DFT results

crystal, symmetry, case, theory, result
titanium dibromide (TiBr2), #164, "(10-13) surface, Br-terminated, with Br, Ti and Br beneath, from the bulk band edges", DFT-HSE06, valence band maximum below the vacuum level 5.84 eV
Ti2Se3S, #164, -, r²SCAN+rVV10, calculated VBM–CBM gap 0.00 eV